Task: estimate the DFT-r2SCAN result for Ba3ZnSb2O9 (P63/mmc).
Answer: electrons per atom (filled shells, Ba 5p) 5.9, band centre from the valence band top (filled shells, Ba 5p) -10.48 eV, electrons per atom (filled shells, Zn 3d) 10, band centre from the valence band top (filled shells, Zn 3d) -3.95 eV, electrons per atom (filled shells, Sb 5s) 0.7 and band centre from the valence band top (filled shells, Sb 5s) -7.58 eV

Q: What does r2SCAN+U give for Sr₂MnWO₆ (C2/m, No. 12)?
A: The nearest neighbours (W–O) is 1.92 Å, the nearest neighbours (Mn–O) is 2.15 Å and the nearest neighbours (Sr–O) is 2.50 Å.

Q: What does DFT-r2SCAN give for NbW₂Mo (Fm-3m, No. 225)?
A: The nearest neighbours (Nb–W) is 2.76 Å and the nearest neighbours (W–Mo) is 2.76 Å.

Task: estimate the DFT-HSE06 result for La₇Mo₇O₃₀ (R-3, No. 148).
Answer: calculated band gap 1.1 eV

Task: estimate the r2SCAN+rVV10 result for KAgZrTeSeS (P21/m).
Answer: field gradient Vzz (Zr) -4.03 ×10²¹ V/m², field gradient's asymmetry (Zr) 0.76, quadrupole coupling size (Zr) 17.1 MHz, highest NQR line (Zr) 4.72 MHz, field gradient Vzz (Te) 15.0 ×10²¹ V/m² and field gradient's asymmetry (Te) 0.84

Task: estimate the DFT-r2SCAN result for Sc₄Ni₅Zn (P4/mmm, No. 123).
Answer: resistivity times mean free path along worst axis 12.7 ×10⁻¹⁶ Ω m²

Q: What does DFT-r2SCAN give for Sc₂InSi (Amm2, No. 38)?
A: The states at the Fermi level is 0.66 per eV per atom.

Q: What does DFT-r2SCAN give for Ni₂PdSi₄ (R-3m, No. 166)?
A: The plasma frequency is 6.06 eV, the rms Fermi velocity is 8.85 ×10⁵ m/s, the resistivity times mean free path is 12.1 ×10⁻¹⁶ Ω m², the lowest plasma frequency is 3.05 eV, the highest plasma frequency is 7.10 eV and the resistivity times mean free path along best axis is 8.85 ×10⁻¹⁶ Ω m².